formula; case; theory; remark; thermodynamically stable charge state for all Fermi levels in the gap of amorphous In2O3 [e]
O-vacancy defect near the interface of an amorphous HfO2 film on amorphous In2O3; site in the amorphous HfO2 film, 5.4 Å off interface 1, CN = 2 (Hf); TASK; "one site in one model; shallow levels aren't counted; a nearby site is lower; a lower state of another sort isn't counted; a lower structure may be missing"; 2